Compound	Space group	System	Functional	Remark	Result
ruthenium at the coincidence-lattice interface between the (001) faces of Cu and TiN	-	1 solute per 0.83 nm², 13:9 surface unit cell match, twist angle 33.7°, TiN strain 1.5% and 1.5%	PBEsol	the same calculation in r2SCAN missed its lab check; an idealized interface, with no sites tried inside the TiN	Rice-Wang change in the work of separation per solute atom (negative if embrittling) (solute on the Cu fracture surface) 1.46 eV
hydroxyl-covered monoclinic HfO2(-111) with OH densities of 2.3 nm⁻² (terminal) and 2.3 nm⁻² (bridging)	-	C atom (bonded to 2 C and Si) of intact adsorbed SiPh(OMe)3, θ = 0.76 nm⁻²	PBEsol ΔSCF on r2SCAN+rVV10 geometries	its lab check passed, but had no case like this	core-level C 1s binding energy (from the vacuum level of the adsorbate-free surface, calibrated to one measured line) 288.89 eV
amorphous InGaZnO4 of low density (5.24 g/cm³)	-	In atom (with a share of the trapped electrons; neighbours O at 2.10, 2.19, 2.34 and 2.63 Å; nearest metal Zn at 2.86 Å; 2.0 Å from the defect) at an O vacancy holding one H (charge -1; as H on metal; the missing O was bonded to 1 In, 2 Ga and 1 Zn; nearest metals Zn at 1.6 Å, In at 2.0 Å, Ga at 2.3 Å, In at 3.2 Å and Ga at 3.4 Å)	HSE06 on r2SCAN geometries	such values missed their lab check, which had only other elements; a learned potential made the glass; it may ionize in a larger cell; metals trap two of the electrons, and in HSE06 such forms are almost never as stable as charge +1; the sign means little, as η is near 1	quadrupole coupling C_Q of ¹¹⁵In -324 MHz; field-gradient asymmetry η 0.88
GaN	-	vacancy–Sn defect pair (V_N–Sn_Ga), net magnetization 0 μB (q = +2), 1 μB (q = +1)	r²SCAN	from an extrapolated curve; such values missed their lab check	relaxation energy (charge +1, from the geometry of charge +2) 0.59 eV; Huang Rhys factor (charge +1, from the geometry of charge +2) 21
Si	-	vacancy–Te defect pair (V_Si–Te_Si), charge -1, spin 1/2, about Cs symmetry, nucleus: Si with 4 Si at 2.36 Å, 4.01 Å from the atom with the most spin, mean of 2 alike	HSE06	the isotropic part lacks core polarization	isotropic ²⁹Si hyperfine coupling a -12.4 MHz; axial ²⁹Si hyperfine coupling b (A∥ = a + 2b) -2.35 MHz
Sb-doped wurtzite GaN with Sb on 25% of cation sites	-	zero stress, single Ga36Sb12N48 SQS, monodomain state	r2SCAN+rVV10	not checked against measurements	piezoelectric constant e31 0.37 C/m²; piezoelectric constant e15 -0.33 C/m²; piezoelectric constant e31,f of a clamped film 0.48 C/m²
reaction Ru(EtCp)(dmpd)* → Ru(cyclo[C(CHCH3)CHCHCHCH])(dmpd)* + H* on Ru(0001) precovered with 5.0 H per nm²	-	1.59 nm² cell, dmpd: 2,4-dimethylpentadienyl	rev-vdW-DF2	the search may have missed a lower arrangement of the layer	C-H distance in the transition state (breaking bond) 1.45 Å; magnitude of the transition state's imaginary frequency (rigid slab) 861 cm-1; net Bader charge on the adsorbate in the transition state -0.06 e; zero-point correction to the forward barrier -0.15 eV
bare C54-TiSi2(001)	-	surface Ti atom (bonded to H and 7 Si, and to Si of the adsorbate; level with the adsorbate-free surface's top heavy atom) beside reacted Si2H6 (split into 2 × SiH3 (on Si and Ti)), coverage 0.64 per nm²	RPBE ΔSCF on r2SCAN+rVV10 geometries	its lab check passed, but had no case like this; the thin slab distorts; the surface is metastable, as it has a lower form; its calibration, in a metal, may not carry over; other products may be lower	core-level Ti 2p3/2 binding energy (from the Fermi level, calibrated to one measured line) 453.91 eV
H2O on the (0001) face of α-quartz SiO2 with 9.7 F per nm²	-	undissociated, 0.70 molecules/nm²	r2SCAN+rVV10	-	deformation energy of the surface 0.09 eV; deformation energy of the adsorbate 0.01 eV; interaction energy of the deformed adsorbate and surface -0.46 eV; nonlocal dispersion term of the adsorption energy -0.09 eV; zero-point energy change on adsorption 0.07 eV; highest harmonic wavenumber of the adsorbate 3893 cm-1
gaseous Sn(iPr)(NMe2)	-	name: (dimethylamido)(isopropyl)tin	ωB97M-V//ωB97X-D3(BJ)	-	Sn 5p share of the orbital emptied by vertical ionization 40 %; C 2p share of the orbital emptied by vertical ionization 33 %; Sn 5s share of the orbital emptied by vertical ionization 14 %; H 1s share of the orbital emptied by vertical ionization 8 %; root-mean-square radius of the orbital emptied by vertical ionization 2.1 Å
AlSb	F-43m	1/2[1-10](111) slip, on the shuffle plane, hole density nh = 10×10²⁰ /cm³ (free carriers)	PBEsol on r2SCAN geometries	not checked against measurements	unstable stacking fault energy (relaxed only along the normal) 750 mJ/m²
orthorhombic Pca2₁ Hf0.5Zr0.5O2	-	unstressed, a single quasi-random Hf16Zr16O64 supercell, uniform P reversal in which polar and spacer layers trade places	r2SCAN+rVV10	this method missed its lab check; another path to the same state is lower; real films switch at far lower fields	intrinsic coercive field from the path's steepest slope (forward) 17.2 MV/cm; intrinsic coercive field from the path's steepest slope (backward) 17.3 MV/cm
m-ZrO2(-111) with 4.5 bridging OH nm⁻², after Br substitution of 3.0 OH nm⁻²	-	simulation cell with a 1.33 nm² cross-section parallel to the surface	RPBE//r2SCAN+rVV10	-	shift of the vacuum level from the unmodified surface (against the potential deep in the slab) 1.23 eV
a-Al2O3 (7.2 OH/nm²) after the reaction O-H* + Mo(NtBu)2(NMe2)2 → O-Mo(NtBu)2(NMe2)* + HNMe2	-	H2 adsorbed, cell footprint 2.22 nm²	r2SCAN+rVV10	not checked against measurements; one patch of a glass that a learned potential made; the precursor's own reaction is doubtful; the slab has a lower form	molecular adsorption energy (negative if bound) -0.08 eV
LaAlO3 glass	-	reaction La-O + NH3 → La-NH2 + H-O of one molecule with one La-O bond, one typical reaction site, bond length 2.33 Å, first shell of the attacked La: 7 O, of the leaving O: 1 Al and 2 La at 98° and 131° to the bond	r2SCAN+rVV10	not checked against measurements; a learned potential made the glass; other bonds change too; the search is unsure in glasses with a metal	energy of the molecule beside the bond before it reacts (relative to the free gas and the empty glass) 1.45 eV
NiAl	Pm-3m	randomly placed interstitial N atoms, 2.8 per 100 lattice sites	PBEsol	-	density 6.00 g/cm³; volume change from the perfect crystal with as many sites (uncertain by 0.5 points or more) 2.4 %
Al3Sc	Pm-3m	free-standing (111) slab, 1.18 nm thick,, slab of 5 atomic layers, ordered H adlayer (3.5 atoms/nm²) on the top surface	RPBE on rescaled r2SCAN geometries	this method missed its lab check on elements' work functions	work function (mean of the top and bottom faces) 4.06 eV
reaction B(CH3)3(g) + Si2H6(g) → CH3B(CH3)SiH3(g) + SiH3CH3(g)	-	-	r2SCAN-D4//ωB97X-D3(BJ)	not checked against measurements	reaction enthalpy at 298 K 31.9 kJ/mol
bare anatase TiO2(101) slab	-	ordered monolayer of the phosphonic acid C11H25O3P (R-PO(OH)2 → RPO3H* + H*, R = undecyl, H* on a surface anion), 1-molecule cell, 2.58 molecules/nm²	r2SCAN+rVV10 on rev-vdW-DF2 geometries	this kind of calculation missed its lab check; such changes were mostly too negative	change in work function on coating (the step in the vacuum level, with no band bending) -1.29 eV
amorphous In-Ga-Zn oxide (In:Ga:Zn = 1:4:1)	-	O atom (bonded to 2 Ga and 1 Zn; 1.58 Å from the defect) at an O vacancy holding two H (charge +2; as one H on metal and a hydroxyl; the missing O was bonded to 1 In and 2 Ga; nearest metals Ga at 1.6 Å, Ga at 2.0 Å, In at 2.6 Å, Ga at 3.2 Å and Ga at 3.3 Å)	r²SCAN	such values missed their lab check; a learned potential made the glass	quadrupole coupling C_Q of ¹⁷O 3.81 MHz; field-gradient asymmetry η 0.29
the gas-phase dissociative ionization e⁻ + Y(NH2) → Y⁺ + NH2 + 2 e⁻	-	-	CCSD(T)//ωB97X-D3(BJ)	not checked against measurements; a ground state's spin is unsure	thermochemical threshold energy at 0 K 10.47 eV
W	Im-3m	free-standing 0.67 nm thick (110) film, 3 atomic layers, with 7 Cl atoms/nm² adsorbed in an ordered layer on the top face, 300 K, current along [001]	r²SCAN	not checked against measurements; the adsorbed atoms are so close that they probably repel and overlap	ballistic conductance per width 8.50 G₀/nm; ballistic conductance per cross-sectional area 0.979 ×10¹⁵ S/m²; ratio to the bulk's ballistic conductance per area 1.12; ratio to the bulk's conductivity (at the same constant relaxation time) 0.647; ratio to the clean film's ballistic conductance (along the same crystal direction) 0.770
hexagonal La2O3	P-3m1	interstitial O, charge -1, spin 1/2, about C2h symmetry, nucleus: La with 8 O at 2.39 to 2.83 Å, 2.69 Å from the atom with the most spin, mean of 2 alike	DD-PBE0 on HSE06 geometries	this charge is never the stable one	net spin on the atom (in its Voronoi cell) -0.003 electrons
Mo(110), with half a layer of O in threefold hollows (2×1) versus amorphous SiO2 with 4.1 OH per nm²	-	initial uptake of Mo(CO)6 with no inhibitor, P_prec = 10 Pa	transition-state theory on r2SCAN+rVV10 (no better than guessing on published processes)	this method missed its lab check on sticking probabilities; first steps on ideal surfaces, not a film's selectivity; one patch of a glass that a learned potential made; the limits are for a further step that takes 1 s or no time; the slab has a lower form; this approach missed its lab check on selectivity; uptake on O-covered Mo may be too high	lower limit of log10 of the uptake rate on O-covered Mo over that on SiO2 (150 °C) 4.4; lower limit of log10 of the uptake rate on O-covered Mo over that on SiO2 (250 °C) 0.7; lower limit of log10 of the uptake rate on O-covered Mo over that on SiO2 (350 °C) -1.8; upper limit of log10 of the uptake rate on O-covered Mo over that on SiO2 (150 °C) 9.9; upper limit of log10 of the uptake rate on O-covered Mo over that on SiO2 (250 °C) 8.8; upper limit of log10 of the uptake rate on O-covered Mo over that on SiO2 (350 °C) 8.1
Sn atom occupying an Ta site in amorphous TaN	-	mean value over the sites sampled	RPBE on r2SCAN geometries	not checked against measurements; a learned potential made the glass; some hops differ from the host atom's; only 1 site gave a value; sites were chosen for an easy hop of the host's atom	binding energy to a neighbouring Ta vacancy (positive if they attract) 1.97 eV; activation energy of the vacancy hop relative to Ta's own (barrier difference less binding) -1.78 eV
beta-Si3N4	-	interstitial C, spin state with total moment 1 μB for defect charge -1 and 0 μB for defect charge -2, metastable form of the defect at charge -1	r²SCAN	such values missed their lab check	relaxation energy (charge -1, from the geometry of charge -2) 1.38 eV; Huang Rhys factor (charge -1, from the geometry of charge -2) 37; effective phonon energy (charge -1, along the -1/-2 configuration coordinate) 33 meV; relaxation energy (charge -2, from the geometry of charge -1) 1.26 eV; Huang Rhys factor (charge -2, from the geometry of charge -1) 24; effective phonon energy (charge -2, along the -1/-2 configuration coordinate) 48 meV
F_O in amorphous In-Ga-Zn-O (In:Ga:Zn = 3:1:1)	-	O site with initial bond lengths O–Zn = 1.96, 2.06, 2.14 Å and O–In = 2.08 Å	HISS	a learned potential made the glass; not checked against measurements; one site in one model; the ion has left its site, so it's more like an interstitial near a neutral vacancy	transition level below conduction band (+1/-1) -0.63 eV
electron-impact cracking of TiFCl2 gas to TiFCl⁺ + Cl + 2e⁻	-	-	PBE0-D3(BJ)//ωB97X-D3(BJ)	not checked against measurements; an electronic state is unsure	thermochemical threshold energy at 0 K 12.60 eV
gaseous Nb(OMe)	-	name: methoxoniobium	ωB97M-V//ωB97X-D3(BJ)	-	change in the cation's energy on relaxing from the neutral's geometry -0.42 eV; change in the anion's energy on relaxing from the neutral's geometry -0.02 eV
Mo(NMe2)4 adsorbed on Co(0001), with a full layer of H in fcc hollows	-	undissociated, 1.19 molecules/nm²	rev-vdW-DF2	not checked against measurements	adsorption energy (negative if bound) -1.21 eV
SrAu3Ge	P4/nmm	r2SCAN-optimized geometry	r2SCAN+SOC + Boltzmann transport with a constant mean free path	the same calculation in r2SCAN missed its lab check	ordinary weak-field Hall coefficient at 295 K (negative if electron-like) (field along a) -2.87 ×10⁻¹⁰ m³/C; ordinary weak-field Hall coefficient at 295 K (negative if electron-like) (field along c) 1.02 ×10⁻¹⁰ m³/C; ordinary weak-field Hall coefficient at 295 K (negative if electron-like) (averaged over directions) -1.57 ×10⁻¹⁰ m³/C
BiPtSe	P213	r2SCAN structure	r2SCAN + Boltzmann transport with a constant relaxation time	this method missed its lab check on Hall coefficients for a constant mean free path; the mean Hall coefficient's sign depends on the scattering that is assumed	ordinary weak-field Hall coefficient at 295 K (negative if electron-like) -5.17 ×10⁻¹⁰ m³/C